Calculated properties

Formula & Space group & System & Theory & Remark & Result \\
\hline
triclinic As$_5$Ga$_2$In$_6$P$_3$ & P1, #1 & neutral gallium on the phosphorus site (next to 2 Ga and 2 In), supercell of 32 atoms & r2SCAN+D4 & doubtful: the moment doesn't fit the electron count, so bands are partly filled on this k-mesh & net spin magnetisation per cell 0.556 μB; maximum atom-resolved spin moment 0.074 μB \\
orthorhombic Bi$_2$S$_4$Sr & Cmcm, #63 & arsenic atom occupying a sulfur lattice site (next to 4 Bi), on 1 of 16 sublattice sites & r2SCAN+D3(BJ)-ATM & - & net spin magnetisation per cell 1 μB \\
ScMnCo2C & P2/m & Rh substituting for Co, 1 in 12 & r²SCAN & doubtful: the cells may be in different spin or electronic states, so their differences needn't come from the stated change & net spin magnetisation per cell 25.52 μB; maximum atom-resolved spin moment 2.657 μB \\
orthorhombic BrClGe & Pmn2$_1$, #31 & gold atom occupying a germanium lattice site, on 1 of 8 sublattice sites & rev-vdW-DF2 & doubtful & net spin magnetisation per cell 0.480 μB; maximum atom-resolved spin moment 0.171 μB \\
rhombohedral F$_6$IrLi & R$\bar{3}$, #148 & calcium atom occupying a lithium lattice site, on 1 of 4 sublattice sites & r²SCAN & - & net spin magnetisation per cell 7 μB; maximum atom-resolved spin moment 1.008 μB \\
chalcopyrite MgSiAs2 & I-42d & Hf substituting for Mg, 1 in 10 & TASK & - & net spin magnetisation per cell 1.983 μB; maximum atom-resolved spin moment 1.005 μB \\
LiNbO3-type ZnGeO3 & R3c & Re substituting for Ge, 1 in 8 & r²SCAN & - & net spin magnetisation per cell 3 μB \\
orthorhombic MoS$_8$Ta$_2$V & Pmm2, #25 & chlorine atom occupying a sulfur lattice site (next to 2 Ta and 1 V), 6.25% Cl-doped & HSE12s & doubtful: the cells may be in different spin or electronic states, so their differences needn't come from the stated change & net spin magnetisation per cell 3.914 μB \\